monoclinic hafnium oxide, Ca–F complex (Ca(Hf)–F(O)), charge 0, spin 1/2, on the O site with 3 Hf at a mean 2.08 Å, about C1 symmetry, nucleus: Hf with 7 O at 2.02 to 2.34 Å, 2.04 Å from the atom with the most spin | DD-PBE0 on HSE06 geometries (remark: this charge is never the stable one; the isotropic part lacks core polarization) | isotropic ¹⁷⁷Hf hyperfine coupling a -25.8 MHz | axial ¹⁷⁷Hf hyperfine coupling b (A∥ = a + 2b) -1.06 MHz